Calculated properties

When Sr2Ga2B4O11 in C2, monoclinic is calculated with DFT (r2SCAN), the magnetization M is 0.00 μB per atom.
When CsNiCl3 in P63/mmc is calculated with DFT (PBE), the magnetization M is 0.00 μB per atom.
When LiBO2 in Pc, monoclinic is calculated with r²SCANh, the magnetization M is 0.00 μB per atom.
When AuPd4NiFe2 in P4/mmm, tetragonal is calculated with DFT (r2SCAN) (remark: the magnetic order is undecided), the magnetization M is 1.13 μB per atom.